Simulation summary

r2SCAN predicts that ThFe3Al2 (Cmmm) has a root-mean-square Fermi velocity of 3.95 10⁵ m/s, a plasma frequency along a of 4.18 eV, a plasma frequency along b of 4.15 eV and a plasma frequency along c of 4.08 eV. r2SCAN gives hexagonal EuGaGe (P6<sub>3</sub>/mmc) a calculated band gap of 0.00 eV. r2SCAN gives alpha-MgSO<sub>4</sub> (remark: with most of the surface rearranged) an elongation of the equilibrium shape of 1.103, a flatness of the equilibrium shape of 1.58, a share of the equilibrium shape on its main form of face of 77 %, a mean surface energy of the equilibrium shape of 0.54 J/m², a formation energy of a 5 nm particle of -2.075 eV per atom and a sphericity of the equilibrium shape of 0.85. r2SCAN+rVV10 predicts that a rhombohedral Hg<sub>4</sub>In<sub>5</sub>Se(10-1) slab (R-3m) has a work function of 4.07 eV.